Simulation summary

| Formula | Method | Most stable charge with Fermi level in mid gap [e] | Highest stable charge [e] | Lowest stable charge [e] |
|---|---|---|---|---|
| Re on W's site in free-standing monolayer 2H-WSe2 | dielectric-dependent range-separated hybrid r2SCAN | 1 | 1 | -1 |